{"compound": "theta-Al2O3", "space_group": "C2/m", "system": "vacancy of Al next to a vacancy of O, charge +1, spin 1, on the Al site with 4 O at a mean 1.77 Å and the O site with 3 Al at a mean 1.83 Å, about C1 symmetry, nucleus: Al with 4 O at 1.75 to 1.79 Å, 3.41 Å from the atom with the most spin", "method": "HSE06", "quadrupole coupling eQVzz/h of ²⁷Al [MHz]": -7.49, "field-gradient asymmetry η": 0.28, "net spin on the atom (in its Voronoi cell) [electrons]": -0.003, "net s spin on the atom (in its PAW sphere) [electrons]": -0.002, "net p spin on the atom (in its PAW sphere) [electrons]": -0.003, "net d spin on the atom (in its PAW sphere) [electrons]": 0.001}
{"compound": "wurtzite AlN", "space_group": "P6₃mc, #186", "system": "Ge_N defect, charge 0, spin 1/2, about C1 symmetry, nucleus: Al with 3 N at 1.88 to 1.89 Å and 1 Ge at 2.26 Å, 2.26 Å from the atom with the most spin", "method": "PBEsol on HSE06 geometries", "quadrupole coupling eQVzz/h of ²⁷Al [MHz]": 3.29, "net spin on the atom (in its Voronoi cell) [electrons]": 0.009}